bare C54-TiSi2(001), surface Ti atom (bonded to 8 Si, and to Cl of the adsorbate; level with the adsorbate-free surface's top heavy atom; one of 2 alike) beside reacted TaCl5 (split into Cl4Ta (on Si and Ti) and Cl (on Ti)), coverage 0.64 per nm²; PBEsol ΔSCF on r2SCAN+rVV10 geometries (remark: its lab check passed, but had no case like this; the thin slab distorts; the surface is metastable, as it has a lower form; its calibration, in a metal, may not carry over; other products may be lower); binding energy Eb of the titanium 2p3/2 level with respect to the Fermi energy after calibration to one experimental line 453.91 eV